First-principles data

formula	space group	method	computed band gap [eV]
SrZn4O5	Amm2	hybrid DFT (HSE06)	3.04
CdBO2F	#36	DFT (r2SCAN)	2.94